Calculated properties

When interstitial Pd at the intrinsic stacking fault on (111) in Si (Fd-3m) (charge 0, relative to its lowest site in the bulk) is calculated with PBEsol on rescaled r2SCAN geometries (VASP) (remark: not checked against measurements), the relative energy of the site adjacent to 6 silicon atoms at a distance of 0.1 Å from the middle of the fault is -0.024 eV.
We ran HSE06 on r2SCAN geometries on an In atom (bonded to 5 O; to 6 O without the defect; 3.95 Å from the defect) at interstitial H (charge -1; as a hydroxyl; nearest metals Ga at 2.4 Å, In at 2.5 Å, In at 2.6 Å, Zn at 2.7 Å and In at 3.0 Å) in a-In–Ga–Zn–O with cation ratio In:Ga:Zn = 2:1:1 (remark: such values missed their lab check, which had only other elements; a learned potential made the glass; it may ionize in a larger cell; metals trap two of the electrons, and in HSE06 such forms are almost never as stable as charge +1) and found that its C_Q(¹¹⁵In) is -155 MHz.
We ran r2SCAN+rVV10 on the etch step *AlF3 + HCl(g) → *AlF3-Cl + H (on 1 O) (HCl splitting its H-Cl bond) on fluorinated α-Al2O3(1-102), with 8.2 terminal F and 8.2 bridging F per nm² (supercell cross-section 1.22 nm²) (remark: not checked against measurements; a higher saddle may lie on the way; a lower path may exist; a surface atom is also pulled from its site; other bonds change too; the product isn't quite the equation's; the saddle covers only a later part of the step; the saddle covers only part of the step; the surface is metastable, as it has a lower form) and found that its Ea,rev is 3.13 eV.
We ran LAK on r2SCAN geometries on an In atom (bonded to 6 O; 3.75 Å from the defect) at an O vacancy (charge +2; the missing O was bonded to 1 In, 2 Ga and 1 Zn; nearest metals In at 2.2 Å, Ga at 2.2 Å, Ga at 2.4 Å, Zn at 3.1 Å and Ga at 3.2 Å) in amorphous In-Ga-Zn oxide (In:Ga:Zn = 4:2:3) (remark: such values missed their lab check, which had only other elements; a learned potential made the glass; the structure isn't a minimum in HSE06) and found that its C_Q(¹¹⁵In) is 157 MHz.
When a neutral Cd atom interacting with a neutral Os atom in vacuum (positive sign corresponds to δ+ on Os, lowest electronic state obtained) is calculated with scalar-relativistic r2SCAN, the μ(R = 1.5 Å) is 1.48 D, the μ(R = 1.6 Å) is 0.98 D, the μ(R = 1.8 Å) is 0.05 D, the μ(R = 2 Å) is 0.40 D, the μ(R = 2.2 Å) is 0.24 D and the μ(R = 2.4 Å) is -0.01 D.
We ran r²SCAN on an O atom (bonded to 2 In and 1 Ga; 3.25 Å from the defect) at an O vacancy holding two H (charge 0; as two H on metals; the missing O was bonded to 2 Ga and 1 Zn; nearest metals Zn at 1.7 Å, Ga at 2.0 Å, Ga at 2.7 Å, Zn at 2.8 Å and Zn at 3.5 Å) in amorphous InGaZnO4 with a low mass density of 5.24 g cm⁻³ (remark: such values missed their lab check; a learned potential made the glass; includes a lasting rearrangement of the glass) and found that its C_Q(¹⁷O) is 4.63 MHz and its asymmetry ηQ of the quadrupole coupling tensor is 0.41.
When a free-standing (101) slab of polar orthorhombic (Pca21) ZrO2 with 8 cation layers (ε_biaxial = +3%, 1 OH⁻(ads) on P+ and 1 H⁺(ads) on P− per cell of area 39 Å², polar axis ∥ [001]) is calculated with r2SCAN+rVV10 (remark: not checked against measurements; sensitive to the arrangement of H; the k-mesh can miss a band edge), the ionization energy at the positive polar face is 7.04 eV, the ionization energy (IE) at the face with negative polarization charge is 5.48 eV, the EA of the positively polarized surface is 3.55 eV, the electron affinity of the negative polar surface is 1.99 eV and the theoretical VBM–CBM gap (counting any surface states) is 3.5 eV.
When thermal ALD growth of Mo on the (321) surface of molybdenum by successive exposures to bis(cyclopentadienyl)dihydridomolybdenum(IV), O2 and H2 (doses: 10 Pa for 2 s then 100 Pa for 10 s then 100 Pa for 10 s, with 5 s purges) is calculated with a mean-field microkinetic model on RPBE//rev-vdW-DF2 (worse than guessing on published processes) (remark: this model missed its lab check; every site acts as a step edge in the model; the precursor already loosens a ligand as it lands; the model has no sink for the precursor's carbon, so any that stays limits growth; saturation is unsure, as dense layers rebuild the surface; self-limited growth; the outcome rests on a by-product's vapour pressure, which is very unsure), the net growth per cycle (GPC) of Mo at 300 °C is 1.2 atoms/nm².
We ran optB88-vdW//rev-vdW-DF2 on the decomposition of adsorbed Mo(C6H6)(NH2) to adsorbed Mo(C6H6) and NH2 over the Mo/N-terminated (001) surface of β-Mo2N (remark: this method puts whole depositions too far uphill) and found that its ΔEr (each adsorbed species calculated separately) is 0.28 eV.
When the reaction O-SiHCl2* + H2O → O-SiHCl(OH)* + HCl (co-reactant's ligand exchange; following O-H* + SiHCl3 → O-SiHCl2* + HCl; the grafted Si is bonded to one O of the surface) on α-cristobalite SiO2(101) with 4.9 single Si-OH groups per nm² (periodic surface cell, 1.63 nm²) is calculated with r2SCAN+rVV10 (remark: the saddle covers only part of the step), the transition-state Bader charge of the reacting Si atom is 3.07 e and the transition-state Bader charge of the reacting Cl atom is -0.78 e.
We ran r2SCAN+rVV10 on vacancy-compensated antipolar Pbca-ZrO2 (3.12 cation% La, 3.12 cation% Gd, 1.56% of O sites vacant) (no applied stress, one SQS realization with cell contents Zr30LaGdO63) (remark: not checked against measurements) and found that its smallest of the three pseudocubic lattice parameters is 5.052 Å, its median of the three pseudocubic lattice parameters is 5.120 Å and its maximum pseudocubic lattice parameter is 5.282 Å.
When the aqueous oxidation of the Ge-Ge bond of Ge(GeH3)2F-GeH3 (a cluster model of germanium) by H2O2 (3 further explicit waters, etchant at 1 mol/L, multistep oxidation) is calculated with B3LYP-D4/C-PCM (remark: this method missed its lab check; ωB97M-V's barriers for Ge and SiGe are far above those from measured etch rates), the increase in Gibbs energy at 25 °C across the pair of points setting the barrier in ωB97M-V is 118.6 kJ mol⁻¹.